| compound | space group | functional | formation energy [eV atom⁻¹] |
|---|---|---|---|
| KMgTlF4 | I4mm | r²SCAN | -3.06 |